At the r2SCAN meta-GGA level, tetragonal NbPd₂Al₃ [No. 123] shows a rigidity modulus of 65.9 GPa, a modulus of elasticity of 175 GPa, a Poisson ratio (ν) of 0.32, a density of 7.13 g/cm^3, a bulk modulus under hydrostatic loading of 165 GPa and a universal elastic anisotropy (AU) of 1.5. At the r2SCAN meta-GGA level, ZnTi4N2S [P-6m2] shows a rigidity modulus of 111 GPa, a modulus of elasticity of 271 GPa, a Poisson ratio (ν) of 0.23, a density of 5.24 g/cm^3, a bulk modulus under hydrostatic loading of 165 GPa and a universal elastic anisotropy (AU) of 0.02.